DFT results

ordered ScHf₀.₅Ti₀.₅P₂ (P2/m, monoclinic); r²SCAN; calculated band gap with spin-orbit coupling: 0.00 eV
Cu₂InSe₂S (Cc, monoclinic); HSE; calculated band gap with spin-orbit coupling: 0.00 eV
YMgIrPd (F-43m); r²SCAN; calculated band gap with spin-orbit coupling: 0.00 eV
PdRuTe₄ (P2₁/c, monoclinic); r²SCAN; calculated band gap with spin-orbit coupling: 0.00 eV
PdSn₄As₂ (C2/m, monoclinic); HSE; calculated band gap with spin-orbit coupling: 0.00 eV
LaAu₃ (Pmmn, orthorhombic); r²SCAN; calculated band gap with spin-orbit coupling: 0.00 eV
Hf₄Cr₄Si₇ (I4/mmm, tetragonal); r²SCAN; calculated band gap with spin-orbit coupling: 0.00 eV
Ag5Au6In (Immm); r²SCAN; calculated band gap with spin-orbit coupling: 0.00 eV
Ba₃Au₄Sn₂ (C2/m, monoclinic); r²SCAN; calculated band gap with spin-orbit coupling: 0.00 eV
Zr₂CuBi₃ (P4̄m2, tetragonal); r²SCAN; calculated band gap with spin-orbit coupling: 0.00 eV
Hf₄VRu₅ (P4/mmm, tetragonal); r²SCAN; calculated band gap with spin-orbit coupling: 0.00 eV
SrPt₃ (R3̄m, rhombohedral); r²SCAN; calculated band gap with spin-orbit coupling: 0.00 eV
BaCu₂BiSb (P4/nmm, tetragonal); r2SCAN+rVV10; calculated band gap with spin-orbit coupling: 0.00 eV
Sc₃IrGa₃Si₂ (P6̄2m, hexagonal); r²SCAN; calculated band gap with spin-orbit coupling: 0.00 eV
BiSn₂Te₄ (Fdd2, orthorhombic); r2SCAN+rVV10; calculated band gap with spin-orbit coupling: 0.00 eV
Sr₈IrPd₂ (C2/m, monoclinic); r2SCAN+rVV10; calculated band gap with spin-orbit coupling: 0.00 eV
YIrP (P2₁3, cubic); r²SCAN; calculated band gap with spin-orbit coupling: 0.00 eV
HfZr₂Ni₄P₄ (Pm, monoclinic); HSE; calculated band gap with spin-orbit coupling: 0.00 eV
Zr₂Ta₃Ru (P6₃/mmc, hexagonal); r²SCAN; calculated band gap with spin-orbit coupling: 0.00 eV
Ca₆Sb₂PS (P2₁/c, monoclinic); r2SCAN+rVV10; calculated band gap with spin-orbit coupling: 0.00 eV
HfBr₃ (P6₃/mcm, hexagonal); HSE; calculated band gap with spin-orbit coupling: 0.00 eV
ZrPt₂Cu (Pmmn, orthorhombic); r²SCAN; calculated band gap with spin-orbit coupling: 0.00 eV
ScZrIr₆ (P4/mmm, tetragonal); r²SCAN; calculated band gap with spin-orbit coupling: 0.00 eV
PuNi3-type ThFe₃; r²SCAN; calculated band gap with spin-orbit coupling: 0.00 eV